DFT results

DFT (r2SCAN) gives a neutral tantalum monovacancy (VTa) in anti-CdI2-type tantalum hemicarbide (Ta-rich) an E_f of 5.46 eV.
DFT (r2SCAN) predicts that B and Mn on each other's sites in orthorhombic MnB4 (manganese tetraboride) [Pnnm, #58] (charge: 0) (remark: ends as another defect, in which an exchanged atom lies far from the site that it was given) has a ΔE for site exchange of a nearby atom pair of 4.95 eV.
r²SCAN+rVV10 with HSE06 band edges gives the oxygen self-interstitial (O_{i}) in cubic K3OI [Pm-3m, #221] (remark: further charges may be stable) a zero-phonon transition energy for hole capture by the q = -1 defect of 1.84 eV and a reorganisation energy λ for hole capture by a centre of charge -1 of 1.97 eV.
DFT (r2SCAN) gives Mg on Hf's site next to W on Hf's site in monoclinic HfO2 [P21/c] a relative energy of the most stable configuration found at 4.54 Å separation (q = 0, closest pair set to zero) of 0.51 eV.
r²SCAN+rVV10 with HSE06 band edges predicts that an arsenic monovacancy (VAs) in luzonite-type GaIn3As4 [P-43m, #215] has an E(+1/0) - E_VBM of 0.58 eV and an E_CBM - E(+1/0) of 0.00 eV.
r²SCAN+rVV10 predicts that a random alloy of HfSe2.667S0.333 [P21/m, #11] has a mean nearest-neighbour Hf–Se distance of 2.78 Å, a mean nearest-neighbour Hf–S distance of 2.72 Å, a mean separation between nearest-neighbor selenium atoms of 2.36 Å, a mean nearest-neighbour Se–S distance of 2.23 Å and a mean separation between nearest-neighbor sulfur atoms of 2.09 Å.
DFT (r2SCAN) gives the (100) surface of BaCuO2(O2) [P-1] (ending in O over O and O) an E_surf of 0.41 J/m^2.
hybrid DFT (HSE06) predicts that As vacancy in Sr3As4 [Fdd2] (site 16b at 0.09 0.33 0.48) (remark: further charges may be stable) has an E(+1/0) - E_VBM of 1.12 eV and an E_CBM - E(+1/0) of 0.03 eV.